Formula; System; Functional; Remark; Result
polar orthorhombic (Pca21) Hf0.5Zr0.5O2 with Sr on 6.25% of the cation sites and compensating vacancies on 3.12% of the O sites; (001) film at 0% biaxial strain, one quasi-random Hf15Zr15Sr2O62 cell; DFT-LDA; not checked against measurements; "average clamped static dielectric constant 23.0; out-of-plane static relative permittivity of the film, strain-clamped 25.0; average high-frequency dielectric constant ε∞ 5.20; static dielectric constant for E ∥ a (long axis), clamped cell 20.5; strain-clamped static dielectric constant εbb 23.6; κ along the polar axis c (static, fixed strain) 25.0"
polar orthorhombic (Pca21) HfO2 with Ce on 12.5% of the cation sites; (111) film at -2% biaxial strain, one quasi-random Hf28Ce4O64 cell; r2SCAN meta-GGA; not checked against measurements; "average clamped static dielectric constant 23.4; out-of-plane static relative permittivity of the film, strain-clamped 25.0; average high-frequency dielectric constant ε∞ 5.01; static dielectric constant for E ∥ a (long axis), clamped cell 20.4; strain-clamped static dielectric constant εbb 24.5; κ along the polar axis c (static, fixed strain) 25.2"
(Gd, F) co-doped rutile TiO2 with 1 Gd replacing Ti and 1 F replacing O in 8 formula units; lowest arrangement found, stress-free, space group P1, the ideal rutile cell's axes a ≤ b, single domain at 0 K and fixed strain; r2SCAN+rVV10 with PBEsol's Born charges and ε∞; "this method missed its lab check; the cell is polar, so this may be a frozen ferroelectric's response; undoped rutile TiO2 comes out much too soft"; "average static dielectric constant 63.0; εs along a 55.9; static κ along the b axis 67.9; c-axis static κ 65.2"
Ruddlesden-Popper Sr5Ti4O13; (001) film at -3% biaxial strain, space group Ccce, the ideal Ruddlesden-Popper cell's axes a ≤ b, single domain at 0 K and fixed strain; DFT (PBEsol); the same calculation in r2SCAN+rVV10 missed its lab check; "average static dielectric constant 91.2; static εr perpendicular to the film surface 117; εs along a 78.1; static κ along the b axis 78.1; c-axis static κ 117"